Simulation summary

formula  system  theory  remark  result
α-cristobalite SiO₂(101) surface with 4.9 single silanol groups per nm²  band of the bend of OH bonded to Si (mixed with the Si-O stretch of OH bonded to Si; motion of the slab's own bonds; 2 modes per cell) at the reacting site before the step O-H* + SiMe3(NEt2) → O-SiMe2(NEt2)* + CH4, 1.6 nm² cell  rev-vdW-DF2  such values missed their lab check in r2SCAN+rVV10  intensity-weighted centroid of the harmonic frequencies 976 cm^-1
β-Si₃N₄(0001) (NH₂: 6.0 nm⁻², NH: 6.0 nm⁻²)  band of the C-C stretch of CH2 bonded to C and Ru (mixed with the umbrella of CH3 bonded to C; scissor of CH2 bonded to C and Ru; the higher in wavenumber of 2 such; one mode per cell) at the reacting site after the step Ru(dmbd)(CO)3 → Ru(dmbd)(CO)2* + CO (dmbd = 2,3-dimethylbutadiene), 1.5 nm² cell  GGA-PBEsol  such values missed their lab check in r2SCAN+rVV10; the product may have lower forms  harm. freq. 1297 cm^-1
bare Ru(0001)  band of the symmetric Ru-C stretch of CH2 bonded to C and three Ru (mixed with the skeletal bend at Ru bonded to C and 9 Ru; one mode per cell) at the reacting site before the step Et* → CH2=CH2* + H* (earlier: Et is adsorbed alone), 1.0 nm² cell  GGA-PBEsol  such values missed their lab check in r2SCAN+rVV10  harm. freq. 379 cm^-1
a-HfO₂ surface at a coverage of 6.7 OH/nm²  band of the antisymmetric Hf-O stretch of O bonded to two Hf (one mode per cell) at the reacting site before the step O-HfCl3* + H2O → O-HfCl2(OH)* + HCl (earlier: HfCl4 binds at O-H and loses Cl as HCl), 1.2 nm² cell  GGA-PBEsol  such values missed their lab check in r2SCAN+rVV10; one small patch, and a learned potential made the glass  harm. freq. 788 cm^-1
otherwise H-covered Si(110)  band of the Si-H stretch of SiH bonded to three Si (2 modes per cell) beside the reacting site before the step Ge2H6(g) → GeH3* + GeH3* (at two bonded surface atoms (bare Si and bare Ge)), 1.3 nm² cell  GGA-PBEsol  -  intensity-weighted centroid of the harmonic frequencies 2081 cm^-1